First-principles data

The band of the bend of CH bonded to two C (mixed with the C-C stretch of CH bonded to two C; the highest in wavenumber of 6 such; one mode per cell) at the reacting site after the step O-H* + SiPh(OMe)3 → O-SiPh(OMe)2* + MeOH on OH-terminated amorphous SiO2 (4.1 OH nm⁻²) (1.5 nm² cell) was studied in r²SCAN+rVV10 (remark: one small patch, and a learned potential made the glass; the product may have lower forms), where its participation of the named motion in the band equals 71 %.
Within r²SCAN+rVV10, the band of the wag of GeH2 bonded to two Si (mixed with the twist of GeH2 bonded to two Si; one mode per cell) at the reacting site before the step Cl* + H* → HCl(g) (with one atom from each of two neighbouring top atoms that aren't dimerised (GeH-Cl and GeH-H); each site atom also has an outer H) on otherwise H-covered Si(001)-2×1 (2.4 nm² cell) is found to have a participation of the named motion in the band of 72 %.